First-principles data

optB88-vdW run on Nb2WMoCo8 (P3m1, #156) finished: density of states within about 0.4 eV of the Fermi level = 1.541 states/eV per atom
HSE06 run on La6In2N (Fm-3m, #225) (remark: doubtful: it includes the strain energy of another functional's geometry) finished: formation energy = -0.6 eV/atom
r²SCAN run on Mn16GaGe (C2/m, #12) finished: formation energy = 0.4 eV/atom
PBEsol run on Cs2AgCuBr6 (I4/mmm, #139), +2% (001) biaxial strain finished: energy relative to the unstrained cell = 3.716 meV/atom, mean in-plane stress, positive in tension = 0.960 GPa
HSE06 run on α-quartz silicon(IV) oxide, applied [0001]–[11-20] shear of +4.5% finished: mean distance to the nearest neighbour = 1.607 Å, shortest distance from Si to its first shell of neighbours = 1.602 Å, longest distance from Si to its first shell of neighbours = 1.617 Å
PET-OMat-S (machine-learned potential) run on Pb4S3Te (C2/c, #15) finished: volume = 29 Å³/atom
HSE06 run on Pb2ScBiO6 (Fm-3m, #225) finished: mean electron effective mass = 0.38 m_e
HSE12 run on Pt7Ni5 (Pmm2, #25), +2% biaxial strain in (010), no Poisson relaxation finished: density of states within about 0.4 eV of the Fermi level = 0.312 states/eV per atom, spin polarisation near the Fermi level = -9.51 %, largest spin moment on one atom = 1.466 μB